| crystal | system | method | remark | log₁₀ of the upper-bound high-pressure-limit rate coefficient in s⁻¹ at 200 °C | log₁₀ of the upper-bound high-pressure-limit rate coefficient in s⁻¹ at 300 °C | log₁₀ of the upper-bound high-pressure-limit rate coefficient in s⁻¹ at 400 °C |
|---|---|---|---|---|---|---|
| the gas-phase reaction WBr3 → WBr2 + Br | - | a collision-limit estimate on CCSD(T)//PBE0-D3(BJ) | not checked against measurements; a ground state's spin is unsure | -22.8 | -15.9 | -11.0 |
| gas-phase reaction AlMe2Cl → AlMe2 + Cl | - | a collision-limit estimate on r2SCAN-D4//PBE0-D3(BJ) | not checked against measurements | -39.2 | -29.5 | -22.7 |
| gas-phase reaction GaCl2(OSiH3) → GaCl(OSiH3) + Cl | - | a collision-limit estimate on ωB97M-V//PBE0-D3(BJ) | not checked against measurements | -28.0 | -20.2 | -14.7 |
| gas-phase reaction [Au(Me-amd)]2 → 2 Au(Me-amd) | Me-amd: N,N'-dimethylacetamidinato | a collision-limit estimate on ωB97M-V//PBE0-D3(BJ) | not checked against measurements | -30.8 | -21.7 | -15.3 |
| gas-phase reaction Co(iPr-fmd)3 → Co(iPr-fmd)2 + iPr-fmd | iPr-fmd: N,N'-diisopropylformamidinato | a collision-limit estimate on ωB97M-V//PBE0-D3(BJ) | not checked against measurements; the functionals disagree widely | 6.5 | 9.5 | 11.6 |
| gas-phase reaction Hf(NEtMe)(OMe)3 → Hf(OMe)3 + NEtMe | - | a collision-limit estimate on PBE0-D3(BJ) | not checked against measurements | -18.4 | -11.5 | -6.6 |
| gas-phase reaction TaCl4(OH) → TaCl4 + OH | - | a collision-limit estimate on ωB97M(2)//PBE0-D3(BJ) | not checked against measurements | -28.8 | -20.7 | -15.0 |
| gas-phase reaction Ge(EtCp)2 → Ge(EtCp) + EtCp | - | a collision-limit estimate on CCSD(T)//PBE0-D3(BJ) | not checked against measurements | -9.0 | -3.8 | -0.1 |
| gas-phase reaction InH2(NHMe) → InH2 + NHMe | - | a collision-limit estimate on ωB97M-V//PBE0-D3(BJ) | not checked against measurements | -13.9 | -8.3 | -4.4 |
| gas-phase reaction Zn(acnac)2 → Zn(acnac) + acnac | acnac: 4-methylamino-3-penten-2-onato | a collision-limit estimate on ωB97M-V//PBE0-D3(BJ) | not checked against measurements | -24.0 | -16.1 | -10.6 |
| the gas-phase reaction Si(NH2)(OMe)3 → Si(NH2)(OMe)2 + OMe | - | a collision-limit estimate on ωB97M(2)//PBE0-D3(BJ) | not checked against measurements | -37.6 | -27.7 | -20.7 |
| gas-phase reaction HfEt(OMe)3 → Hf(OMe)3 + Et | - | a collision-limit estimate on r2SCAN-D4//PBE0-D3(BJ) | not checked against measurements | -8.8 | -3.6 | 0.1 |
| gas-phase reaction TiCl4 → TiCl3 + Cl | - | a collision-limit estimate on r2SCAN-D4//PBE0-D3(BJ) | not checked against measurements | -27.1 | -19.4 | -13.9 |
| gas-phase reaction MoBr2 → MoBr + Br | - | a collision-limit estimate on PBE0-D3(BJ) | not checked against measurements | -19.5 | -13.4 | -9.1 |
| gas-phase reaction PtI → Pt + I | - | a collision-limit estimate on ωB97M-V//PBE0-D3(BJ) | not checked against measurements; spin-orbit coupling is treated only roughly; a ground state's spin is unsure; the program warned about an electronic state | -8.8 | -4.7 | -1.8 |
| gas-phase reaction Co(dmap)2 → Co(dmap) + dmap | dmap: 1-dimethylamino-2-propoxo | a collision-limit estimate on PBE0-D3(BJ) | not checked against measurements | -26.6 | -18.0 | -12.0 |
| the gas-phase reaction YI → Y + I | - | a collision-limit estimate on PBE0-D3(BJ) | not checked against measurements | -24.1 | -17.3 | -12.5 |
| gas-phase reaction Al(vinyl)3 → Al(vinyl)2 + vinyl | - | a collision-limit estimate on ωB97M(2)//PBE0-D3(BJ) | not checked against measurements | -23.8 | -16.3 | -11.0 |
| gas-phase reaction SeH(SH) → SeH + SH | - | a collision-limit estimate on ωB97M(2)//PBE0-D3(BJ) | not checked against measurements | -9.6 | -5.1 | -1.9 |
| the gas-phase reaction Fe(OAc)2 → Fe(OAc) + OAc | - | a collision-limit estimate on r2SCAN-D4//PBE0-D3(BJ) | not checked against measurements; the functionals disagree widely; a ground state's spin is unsure | -28.9 | -20.5 | -14.6 |
| gas-phase reaction AuCl(NCMe) → AuCl + MeCN | NCMe: acetonitrile | a collision-limit estimate on ωB97M-V//PBE0-D3(BJ) | not checked against measurements | -0.5 | 2.7 | 4.9 |
| the gas-phase reaction SbMe2(nPr) → SbMe2 + nPr | - | a collision-limit estimate on ωB97M(2)//PBE0-D3(BJ) | not checked against measurements | -7.5 | -2.7 | 0.6 |
| gas-phase reaction RhCp(vtms)(CO) → RhCp(CO) + SiMe3(vinyl) | vtms: vinyltrimethylsilane | a collision-limit estimate on ωB97M(2)//PBE0-D3(BJ) | not checked against measurements; a ground state's spin is unsure | -3.9 | 0.3 | 3.3 |
| gas-phase reaction Co(hfac)3 → Co(hfac)2 + hfac | hfac: hexafluoroacetylacetonato | a collision-limit estimate on r2SCAN-D4//PBE0-D3(BJ) | not checked against measurements; the functionals disagree widely | -6.0 | -0.7 | 2.9 |